First-principles data

According to WC, the (110) surface of Tl2GeF6 (Fm-3m) (9.0 Å film) has an electron affinity of 3.0 eV.

At the r²SCAN level, a neutral lead vacancy defect (next to 1 S and 5 Se) in orthorhombic Pb$_{8}$SSe$_{6}$Te (No. 65) (periodic cell with 32 atoms) shows a mean outward shift of the defect site's first shell of neighbours of 0.110 Å and a largest shift of a host atom of 0.155 Å.

According to SevenNet-l3i5 (machine-learned potential), tetragonal CsK$_{2}$AsO$_{4}$ (No. 121) has a lowest optical phonon at the zone centre (negative if imaginary) of 36.81 cm⁻¹.

At the LDA level, a neutral sulfur vacancy defect (next to 1 Ga and 3 In) in tetragonal ordered In$_{2.5}$Ga$_{0.5}$S$_{4}$ (No. 82) (periodic cell with 28 atoms) shows a density of states within about 0.4 eV of the Fermi level of 0.179 states/eV per atom.

According to PBEsol, the (1 1 0) facet of cubic TiAuAl (No. 216) (t$_{film}$ = 8.5 Å) has a work function of 4.1 eV.

At the mBEEF level, substitutional germanium on the arsenic site in hexagonal Rb$_{2}$NaAs (No. 194) (substituted fraction x = 1/8) (remark: doubtful: it includes the strain energy of another functional's geometry) shows a substitution energy of 2.2 eV.

At the r²SCAN level, substitutional zirconium on the tungsten site (11-fold site) in monoclinic WAl$_{3}$ (No. 12) (25% Zr doping) shows a lattice constant a of 16.58 Å, a lattice constant b of 3.669 Å, a lattice constant c of 8.402 Å, a mean distance from the doped site to its 11 nearest neighbours of 2.857 Å and a change in volume per atom of 4.096 %.

According to vdW-DF3-opt2, tetragonal Ti$_{3}$VMn$_{4}$ (No. 123) (remark: doubtful: the average over energy may be far from the value at the Fermi level itself, and can even change the other way) has a density of states within about 0.4 eV of the Fermi level of 1.016 states/eV per atom.

At the r²SCAN level, the (0 1 0) facet of orthorhombic ordered Cs$_{0.75}$Na$_{0.25}$Te (No. 71) (t$_{film}$ = 16.1 Å) shows a calculated band gap of 0.0 eV.

At the WC level, tetragonal AgAl$_{3}$In$_{2}$Se$_{8}$ (No. 81) shows a volume of 26 Å³ per atom.

According to r²SCAN, the (100) surface of Zr2PtNi2 (P4/mbm) (10.3 Å film) has a work function of 3.7 eV.

According to HSE06, a neutral Ni interstitial in RuNiAl12 (Amm2) (28-atom cell, from the pure elements) (remark: doubtful: it includes the strain energy of another functional's geometry) has a defect formation energy of -0.7 eV.